[DFT-r2SCAN] orthorhombic KP2PdRb (#63), carriers: holes, per-atom: 0.1: logarithmic average frequency of the Eliashberg function α²F(ω) from r2SCAN with 0.1 doped holes per atom = 7.0 meV